With RPBE, we obtain for Co substituting for Ru at the Σ3 (112)[1-10] symmetric tilt grain boundary in CsCl-type RuAl (solute concentration per unit boundary area: 1.15 nm⁻²) (remark: not checked against measurements) an energy of segregation from the same kind of site in bulk RuAl to the most stable site (negative if bound) of -0.01 eV.